2H-AlN, Li_Al–O_N center, charge +1, spin 1, about Cs symmetry, nucleus: N with 4 Al at 1.88 to 1.90 Å, 2.93 Å from the atom with the most spin, mean of 2 alike | r²SCAN on HSE06 geometries (remark: in a test radical the isotropic part was over 25% off the all-electron value) | a_iso(¹⁴N): 1.71 MHz | axial part b of the ¹⁴N hyperfine interaction (A∥ = a_iso + 2b): 1.33 MHz